First-principles data

Task: estimate the HSE06 hybrid DFT result for a neutral vacant Fe site (Va(Fe)) in Mg2Fe3P in R-3m (24 atoms/cell) (remark: not the ground state; doubtful: the cells may be in different spin or electronic states, so their differences needn't come from the stated change).
Answer: electronic DOS in a window of about ±0.4 eV centered on the Fermi energy 0.337 states/eV per atom, spin polarization ratio near the Fermi energy -19.05 % and net spin magnetization integrated over the cell 27.78 μ_B

Task: estimate the AM05 result for a neutral Ge-on-Al antisite (Ge(Al)) in BaAgAlGe2 in I-4m2 (25 atoms/cell).
Answer: electronic DOS in a window of about ±0.4 eV centered on the Fermi energy 0.380 states/eV per atom

Q: What does MS1 give for a Ca atom occupying a Sr lattice site (Ca(Sr)) in BaSr2Pd in Cmcm (site fraction 1/12)?
A: The electronic DOS in a window of about ±0.4 eV centered on the Fermi energy is 0.780 states/eV per atom.

Q: What does HSE03 give for a GdCuCd(10-10) slab in P-62m (t_film = 19.2 Å) (remark: doubtful: it includes the strain energy of another functional's geometry)?
A: The surface energy is 1.27 J m-2.

Task: estimate the SevenNet-0 (machine-learned potential) result for a neutral Hf vacancy (15-fold site) in Hf2RuSi2 in C2/m (30-atom cell, from the pure elements).
Answer: E_f 2.80 eV

Task: estimate the SevenNet-l3i5 (machine-learned potential) result for a neutral vacant F site (Va(F)) in K4H3F in Pm-3m (32-atom supercell, referenced to the pure elements).
Answer: E_f 5.27 eV

Q: What does HSE06 hybrid DFT give for a Sn atom occupying a Sb lattice site (Sn(Sb)) (site 2 of 3) in Ge2BiSb3Te8 in Cm (site fraction 1/9)?
A: The calculated maximum bandgap in the neighbourhood of the Fermi energy is 0.283 eV and the calculated energy gap between occupied and unoccupied states is 0.000 eV.

Task: estimate the rSCAN result for a Zr atom occupying a La lattice site (Zr(La)) (9-fold site) in ordered La4As2.5P0.5 in I-4 (site fraction 1/16).
Answer: electronic DOS in a window of about ±0.4 eV centered on the Fermi energy 0.799 states/eV per atom

Task: estimate the r2SCAN meta-GGA result for a W atom occupying a Nb lattice site (W(Nb)) in Cu3Nb2O8 in P-1 (site fraction 1/4) (remark: not the ground state).
Answer: net spin magnetization integrated over the cell 5 μ_B and maximum site-projected spin moment 0.664 μ_B

Task: estimate the vdW-DF-C09 result for a neutral In-on-Au antisite (In(Au)) in Pd2Au3AgIn3 in P-62m (27 atoms/cell).
Answer: electronic DOS in a window of about ±0.4 eV centered on the Fermi energy 0.338 states/eV per atom

Task: estimate the DFT (PBEsol) result for a BaGa2Si2(100) slab in Cmcm (t_film = 8.5 Å).
Answer: surface energy 0.81 J m-2

Q: What does HSE06 hybrid DFT give for a neutral vacant Co site (Va(Co)) in dolomite-type CaCoC2O6 (40 atoms/cell)?
A: The calculated energy gap between occupied and unoccupied states is 0.455 eV, the net spin magnetization integrated over the cell is 11 μ_B and the maximum site-projected spin moment is 3.208 μ_B.

Q: What does DFT (PBEsol) give for a neutral vacant Nb site (Va(Nb)) (14-fold site) in Nb6WPt in I4/mmm (32 atoms/cell)?
A: The electronic DOS in a window of about ±0.4 eV centered on the Fermi energy is 0.895 states/eV per atom.

Task: estimate the DFT (PBEsol) result for LiAl3In2S4Se4 in P-4.
Answer: volume 23.8 Å³ per atom

Q: What does GAM give for an In atom occupying a Sn lattice site (In(Sn)) in SnWO5 in C2 (site fraction 1/4)?
A: The net spin magnetization integrated over the cell is 1 μ_B and the maximum site-projected spin moment is 0.691 μ_B.

Q: What does r2SCAN+rVV10 give for a Sn atom occupying a Ga lattice site (Sn(Ga)) in D03 Fe3Ga (Sn doping level: 12.5%)?
A: The electronic DOS in a window of about ±0.4 eV centered on the Fermi energy is 0.749 states/eV per atom, the spin polarization ratio near the Fermi energy is -55.25 %, the net spin magnetization integrated over the cell is 60.71 μ_B and the maximum site-projected spin moment is 2.725 μ_B.

Task: estimate the HSE06 hybrid DFT result for an As atom occupying a Se lattice site (As(Se)) in Ag2CdSiS2Se2 in C2 (site fraction 1/8).
Answer: calculated maximum bandgap in the neighbourhood of the Fermi energy 1.107 eV and calculated energy gap between occupied and unoccupied states 0.000 eV

Q: What does r2SCAN meta-GGA give for the (110) surface of V2FeGa in Ama2 (3.7 Å film)?
A: The electron work function is 4.35 eV.

Q: What does r2SCAN+SOC give for an Y3PtIn5(10-10) slab in P-62m (t_film = 19.2 Å) (remark: doubtful: it includes the strain energy of another functional's geometry)?
A: The surface energy is 1.04 J m-2.

Task: estimate the HSE06 hybrid DFT result for K2CdGeSeS3 in Cm (remark: doubtful).
Answer: directional harmonic mean hole mass ⟨1/mh*⟩⁻¹ 0.876 m_e

Task: estimate the r2SCAN+SOC result for a TaWAu(100) slab in P4/nmm (t_film = 8.2 Å).
Answer: calculated band gap 0.00 eV

Q: What does HSE06 hybrid DFT give for an YScTe(100) slab in P4/nmm (t_film = 8.4 Å)?
A: The calculated band gap is 0.00 eV.

Task: estimate the r2SCAN+rVV10 result for a Te atom occupying a Sn lattice site (Te(Sn)) (site 2 of 2) in tin(IV) sulfide (SnS2) in R-3m (site fraction 1/12).
Answer: lattice parameter a 3.673 angstrom, lattice parameter c 53.71 angstrom, average distance from the dopant site to its 6 nearest neighbors 2.656 angstrom and atomic volume change ΔΩ/Ω0 0.678 %

Q: What does LAK give for ordered BaS0.2Se0.8 in Immm (remark: doubtful: it includes the strain energy of another functional's geometry)?
A: The formation energy per atom is -2.34 eV atom⁻¹.